We ran PBEsol on a neutral Pt monovacancy (next to 8 Mg and 4 Pt) in monoclinic AuPt5Mg6 in P2/m (supercell size: 24 atoms, reference: pure elements) and found that its energy of formation is 2.1 eV.
When a neutral interstitial C atom in hexagonal ZnSrSi in P6_3/mmc (supercell size: 24 atoms, reference: pure elements) is calculated with r²SCAN, the energy of formation is 2.5 eV.